| Formula | Case | Theory | Remark | Result |
|---|---|---|---|---|
| silicon-I | Bi on a lattice site complexed with Se on a lattice site, charge +1, atom: Bi with 3 Si at 2.63 Å and 1 Se at 3.21 Å, part of the defect | r2SCAN ΔSCF | such values missed their lab check, which had only other elements; one k-point can split like atoms by about 0.3 eV; the frozen core may make Bi's shifts too large | core-level Bi 4f binding-energy shift (relative to Bi on Si's site at charge +1) -0.77 eV; initial-state part of the Bi 4f shift (relative to Bi on Si's site at charge +1) -0.77 eV; final-state (screening) part of the Bi 4f shift (relative to Bi on Si's site at charge +1) 0.00 eV |
| zinc-blende boron arsenide | Bi-on-B substitution, charge +2, atom: Bi with 4 As at 2.51 Å, part of the defect | PBEsol ΔSCF on r2SCAN geometries | such values missed their lab check, which had only other elements; one k-point can split like atoms by about 0.3 eV; the frozen core may make Bi's shifts too large; less sure, as charge may have moved towards the hole | core-level Bi 4f binding-energy shift (relative to Bi on B's site at charge 0) 1.77 eV |